Computed values

- MnGa12 [Im-3], Fe-on-Mn substitution, 1 in 4: DFT (r2SCAN) density of states within about 0.4 eV of the Fermi level 0.382 states/eV per atom, spin polarisation near the Fermi level -16.64 %, net spin moment of the cell 10.84 μB, largest spin moment on one atom 3.462 μB
- NbRuPt2 [P4/mmm], Cu substituting for Pt, 12.5% Cu: DFT (LDA) density of states within about 0.4 eV of the Fermi level 0.536 states/eV per atom